Compound; System; Method; Remark; Result
aqueous Si-Br scission on post-halogen-etch Si (Si(SiH3)3-Br cluster) with F⁻ as the attacking species; 3 further explicit waters, etchant at 1 mol/L, associative path; DLPNO-CCSD(T)/CBS//B3LYP-D4 plus ωB97M-V/SMD solvation; "this method missed its lab check; rough, as its top isn't a saddle"; "ΔG‡(25 °C, largest rise from reactants or any earlier minimum) 60.4 kJ/mol; common logarithm of the transition-state theory (TST) rate per bond per second in 1 molar etchant at 25 °C 2.2"
hydrolytic scission of the Si–Si bond of the silicon model cluster Si(OH)3-SiH3 in water with assistance from ethylenediamine (EDA); 3 further explicit waters, etchant at 1 mol/L, associative path; ωB97M-V/SMD//B3LYP-D4; this method missed its lab check; "ΔG‡(25 °C, largest rise from reactants or any earlier minimum) 51.3 kJ/mol; common logarithm of the transition-state theory (TST) rate per bond per second in 1 molar etchant at 25 °C 3.8; Eyring log(k_2/M⁻¹ s⁻¹) per bond at 25 °C and infinite dilution 4.2"
aqueous cleavage of the Si-N bond of Si(SiH3)(NH2)2-NHSiH3 (a cluster model of silicon-rich nitride) by HF; 3 further explicit waters, etchant at 1 mol/L, a second alternative to the lowest path found, associative path; r2SCAN-D4/SMD//B3LYP-D4; "this method missed its lab check; ωB97M-V's Si-N barriers are far below those from measured etch rates"; ΔG‡(25 °C, largest rise from reactants or any earlier minimum) 80.0 kJ/mol
the aqueous cleavage of the Ti-O bond of TiF3-OTi(OH)3 (a cluster model of TiO2) by F⁻; 3 further explicit waters, etchant at 1 mol/L, a path on which the metal first binds the new group; ωB97M-V/SMD//B3LYP-D4; "this method missed its lab check; the metal has fewer neighbors than in many solids, so may react far more easily than its film; the metal may hold too few waters; ωB97M-V's barriers on metals are below measured ones; forms with a further bridge, which can be much lower, were left out"; "ΔG‡(25 °C, largest rise from reactants or any earlier minimum) 51.0 kJ/mol; common logarithm of the transition-state theory (TST) rate per bond per second in 1 molar etchant at 25 °C 3.9"
Si-H scission by F⁻(aq) (SiGe model cluster: Si(GeH3)(SiH3)(OH)-H); 3 further explicit waters, etchant at 1 mol/L, associative path; r2SCAN-D4/SMD//B3LYP-D4; this method missed its lab check; "ΔG‡(25 °C, largest rise from reactants or any earlier minimum) 72.3 kJ/mol; common logarithm of the transition-state theory (TST) rate per bond per second in 1 molar etchant at 25 °C 0.1"
rupture of the silicon–oxygen bond of the low-k organosilicate model compound Si(CH3)(OH)2-OSi(OH)3 by H3PO4 in an aqueous medium; 3 further explicit waters, etchant at 1 mol/L, associative path; PBE0-D3(BJ)/SMD//B3LYP-D4; this method missed its lab check; "ΔG‡(25 °C, largest rise from reactants or any earlier minimum) 81.5 kJ/mol; common logarithm of the transition-state theory (TST) rate per bond per second in 1 molar etchant at 25 °C -1.5"
Ge-H cleavage reaction between the HF2⁻ anion and SiGe in aqueous media (cluster model: GeH(SiH3)2-H); 3 further explicit waters, etchant at 1 mol/L, direct path with no adduct; r2SCAN-D4/SMD//B3LYP-D4; "this method missed its lab check; ωB97M-V's barriers for Ge and SiGe are far above those from measured etch rates"; "ΔG‡(25 °C, largest rise from reactants or any earlier minimum) 122.7 kJ/mol; common logarithm of the transition-state theory (TST) rate per bond per second in 1 molar etchant at 25 °C -8.7"
SiGe cluster model Si(GeH3)(SiH3)(OH)-H undergoing Si-H oxidation by H2O2 in water; 3 further explicit waters, etchant at 1 mol/L, an alternative to the lowest path found, multistep oxidation; ωB97M-V/SMD//B3LYP-D4; this method missed its lab check; ΔG‡(25 °C, largest rise from reactants or any earlier minimum) 129.6 kJ/mol
oxidation of the Ge–Ge bond in the Ge model cluster GeHF2-GeH3 by aqueous H2O2; 3 further explicit waters, etchant at 1 mol/L, multistep oxidation; LC-ωPBE-D3(BJ)/SMD//B3LYP-D4; "this method missed its lab check; ωB97M-V's barriers for Ge and SiGe are far above those from measured etch rates"; "ΔG‡(25 °C, largest rise from reactants or any earlier minimum) 140.4 kJ/mol; common logarithm of the transition-state theory (TST) rate per bond per second in 1 molar etchant at 25 °C -11.8"
aqueous cleavage of the Al-N bond of Al(OH)2(H2O)-NHAl(OH)2(H2O) (a cluster model of AlN) by H2O2 (keeping its O-O bond); 3 further explicit waters, etchant at 1 mol/L, a path on which the metal first binds the new group; PBE0-D3(BJ)/SMD//B3LYP-D4; "this method missed its lab check; the metal has fewer neighbors than in many solids, so may react far more easily than its film; the metal may hold too few waters; ωB97M-V's barriers on metals are below measured ones; forms with a further bridge, which can be much lower, were left out"; "ΔG‡(25 °C, largest rise from reactants or any earlier minimum) 66.2 kJ/mol; common logarithm of the transition-state theory (TST) rate per bond per second in 1 molar etchant at 25 °C 1.2"
the aqueous cleavage of the Si-Si bond of Si(SiH3)2(OH)-SiH3 (a cluster model of silicon) by F⁻ with NH4⁺; 3 further explicit waters, etchant at 1 mol/L, its parts already together, associative path; LC-ωPBE-D3(BJ)/SMD//B3LYP-D4; this method missed its lab check; "ΔG‡(25 °C, largest rise from reactants or any earlier minimum) 87.9 kJ/mol; log10 of the per-bond transition state theory rate in s⁻¹ at 25 °C with 1 M preformed etchant complex -2.6"
HF2⁻-induced splitting of the B–O bond in the borosilicate glass model B(OH)2-OSi(OH)3 under aqueous conditions; 3 further explicit waters, etchant at 1 mol/L, associative path; r2SCAN-D4/SMD//B3LYP-D4; "this method missed its lab check; a lower path may exist"; "ΔG‡(25 °C, largest rise from reactants or any earlier minimum) 34.2 kJ/mol; common logarithm of the transition-state theory (TST) rate per bond per second in 1 molar etchant at 25 °C 6.8"
the aqueous cleavage of the In-O bond of In(OH)F(H2O)-OIn(OH)2(H2O) (a cluster model of In2O3) by H2O2 (keeping its O-O bond); 3 further explicit waters, etchant at 1 mol/L, an alternative to the lowest path found, a path on which the metal first binds the new group; r2SCAN-D4/SMD//B3LYP-D4; "this method missed its lab check; the metal has fewer neighbors than in many solids, so may react far more easily than its film; the metal may hold too few waters; ωB97M-V's barriers on metals are below measured ones; forms with a further bridge, which can be much lower, were left out"; ΔG‡(25 °C, largest rise from reactants or any earlier minimum) 51.6 kJ/mol
Si–Sn bond cleavage in SiH3-SnH3 (a cluster model of SiGeSn) by OH⁻ in aqueous solution; 3 further explicit waters, etchant at 1 mol/L, an alternative to the lowest path found, direct path with no adduct; ωB97M-V/SMD//B3LYP-D4; "this method missed its lab check; a structure keeps a stray imaginary mode"; ΔG‡(25 °C, largest rise from reactants or any earlier minimum) 56.7 kJ/mol
aqueous cleavage of the Si-Si bond of Si(OH)-Si at a corner of a ten-atom cage cut from silicon and capped with H, as on a (111) face (a cluster model of silicon) by HF; 3 further explicit waters, etchant at 1 mol/L, associative path; ωB97M-V/C-PCM//B3LYP-D4; "this method missed its lab check; rough, as its top isn't a saddle"; "ΔG‡(25 °C, largest rise from reactants or any earlier minimum) 98.1 kJ/mol; common logarithm of the transition-state theory (TST) rate per bond per second in 1 molar etchant at 25 °C -4.4"
reaction [Si(OH)3–OB(OH)3]⁻(aq) + OH⁻(aq) (Si–O cleavage, borosilicate glass cluster model); 3 further explicit waters, etchant at 1 mol/L, associative path; PBE0-D3(BJ)/SMD//B3LYP-D4; "this method missed its lab check; continuum solvation is poor at so high a charge"; "ΔG‡(25 °C, largest rise from reactants or any earlier minimum) 69.3 kJ/mol; common logarithm of the transition-state theory (TST) rate per bond per second in 1 molar etchant at 25 °C 0.7"
Al–O bond cleavage in AlF2(H2O)-OAl(OH)2(H2O) (a cluster model of Al2O3) by HF2⁻ in aqueous solution; 3 further explicit waters, etchant at 1 mol/L, a path on which the metal first binds the new group; PBE0-D3(BJ)/SMD//B3LYP-D4; "this method missed its lab check; the metal has fewer neighbors than in many solids, so may react far more easily than its film; the metal may hold too few waters; ωB97M-V's barriers on metals are below measured ones; forms with a further bridge, which can be much lower, were left out"; "ΔG‡(25 °C, largest rise from reactants or any earlier minimum) 25.0 kJ/mol; common logarithm of the transition-state theory (TST) rate per bond per second in 1 molar etchant at 25 °C 8.4"
cleavage by aqueous H3PO4 of the Sn–N bond in a Sn(OH)3-NHSn(OH)3 cluster modeling the oxidized surface of tin nitride; 3 further explicit waters, etchant at 1 mol/L, a path on which the metal first binds the new group; ωB97M-V/C-PCM//B3LYP-D4; "this method missed its lab check; rough, as its top isn't a saddle; the metal has fewer neighbors than in many solids, so may react far more easily than its film; the metal may hold too few waters; ωB97M-V's barriers on metals are below measured ones; forms with a further bridge, which can be much lower, were left out"; "ΔG‡(25 °C, largest rise from reactants or any earlier minimum) 58.4 kJ/mol; common logarithm of the transition-state theory (TST) rate per bond per second in 1 molar etchant at 25 °C 2.6"
aqueous cleavage of the B-O bond of [B(OH)F2-OSiH3]⁻ (a cluster model of borosilicate glass) by HF with H3O⁺; 3 further explicit waters, etchant at 1 mol/L, its parts already together, dissociative path; LC-ωPBE-D3(BJ)/SMD//B3LYP-D4; this method missed its lab check; "ΔG‡(25 °C, largest rise from reactants or any earlier minimum) 51.2 kJ/mol; log10 of the per-bond transition state theory rate in s⁻¹ at 25 °C with 1 M preformed etchant complex 3.8"
Si–N bond-breaking step in wet etching of silicon nitride by aqueous HF in the presence of H3O⁺ (Si(NH2)-NH at one corner of a Si4(NH)6 cage cluster, H at the others); 3 further explicit waters, etchant at 1 mol/L, its parts already together, direct path with no adduct; PBE0-D3(BJ)/SMD//B3LYP-D4; "this method missed its lab check; ωB97M-V's Si-N barriers are far below those from measured etch rates"; "ΔG‡(25 °C, largest rise from reactants or any earlier minimum) 20.0 kJ/mol; log10 of the per-bond transition state theory rate in s⁻¹ at 25 °C with 1 M preformed etchant complex 9.3"
HF-induced splitting of Y(OH)F(H2O)-OY(OH)2(H2O) (Y2O3 model cluster) at its Y–O bond under aqueous conditions; 3 further explicit waters, etchant at 1 mol/L, a path on which the metal first binds the new group; r2SCAN-D4/SMD//B3LYP-D4; "this method missed its lab check; another path, with a much lower barrier, may be taken instead; the metal has fewer neighbors than in many solids, so may react far more easily than its film; the metal may hold too few waters; ωB97M-V's barriers on metals are below measured ones; forms with a further bridge, which can be much lower, were left out"; "ΔG‡(25 °C, largest rise from reactants or any earlier minimum) 39.6 kJ/mol; common logarithm of the transition-state theory (TST) rate per bond per second in 1 molar etchant at 25 °C 5.9"
Si–Si bond cleavage in the silicon cluster model Si(SiH3)(OH)2-SiH3 by HF with HCl in aqueous solution; 3 further explicit waters, etchant at 1 mol/L, its parts already together, associative path; LC-ωPBE-D3(BJ)/SMD//B3LYP-D4; this method missed its lab check; "ΔG‡(25 °C, largest rise from reactants or any earlier minimum) 107.9 kJ/mol; log10 of the per-bond transition state theory rate in s⁻¹ at 25 °C with 1 M preformed etchant complex -6.1"
In–N bond cleavage in In(OH)2(H2O)-NH2 (a cluster model of InN) by OH⁻ in aqueous solution; 3 further explicit waters, etchant at 1 mol/L, hydrolysis; ωB97M-V/SMD//B3LYP-D4; "this method missed its lab check; the metal has fewer neighbors than in many solids, so may react far more easily than its film; the metal may hold too few waters; ωB97M-V's barriers on metals are below measured ones"; "ΔG‡(25 °C, largest rise from reactants or any earlier minimum) 27.9 kJ/mol; common logarithm of the transition-state theory (TST) rate per bond per second in 1 molar etchant at 25 °C 7.9"
the aqueous cleavage of the Si-Si bond of SiH2(OH)-SiH3 (a cluster model of silicon) by F⁻; 3 further explicit waters, etchant at 1 mol/L, associative path; LC-ωPBE-D3(BJ)/SMD//B3LYP-D4; this method missed its lab check; "ΔG‡(25 °C, largest rise from reactants or any earlier minimum) 70.6 kJ/mol; common logarithm of the transition-state theory (TST) rate per bond per second in 1 molar etchant at 25 °C 0.4"